Computed values

fluorinated monoclinic HfO2(-111) with a surface F density of 18.3 × 10¹⁴ cm⁻², C atom (bonded to 3 H and N; C-N 1.46 Å; one of 2 alike) of intact adsorbed Hf(NEtMe)4, adsorbate coverage of 0.76 per nm²
functional: r²SCAN+rVV10
remark: the surface is metastable, as it has a lower form; a bond of the surface opens
smallest bonded C–H distance: 1.09 Å
d_max(C–H): 1.10 Å
height above the topmost non-hydrogen atom of the adsorbate-free surface: 1.6 Å

a-In–Ga–Zn–O with cation ratio In:Ga:Zn = 1:4:1, O atom (neighbours Ga at 1.83 Å (which has 4 O), Zn at 1.88 Å (4 O), In at 2.15 Å (6 O)), pristine, quenched model 8, 1 eV broadening, energies calibrated against the measured ZnO peak
functional: r²SCAN with a full core hole
remark: not checked against measurements; a learned potential made the glass
oxygen K-edge photoabsorption cross section at peak 1 of 4: 1.08 Mb
cross section at the 2nd of 4 maxima in the O K-edge NEXAFS: 0.96 Mb
O K-edge XAS peak height (absolute cross section, 3rd of 4 peaks): 0.99 Mb
O K-edge absorption cross section at the 4th of 4 peaks: 0.40 Mb